First-principles data

ClCrF2 [#141] (element: Cr) was studied in r2SCAN+U+V, where its average U value from linear response theory with r²SCAN equals 5.57 eV and its mean linear-response V (metal–ligand, r2SCAN) equals 1.06 eV.
FeS2O6F2 [P-1] (element: Fe) was studied in r2SCAN+U+V, where its average U value from linear response theory with r²SCAN equals 7.43 eV and its mean linear-response V (metal–ligand, r2SCAN) equals 1.33 eV.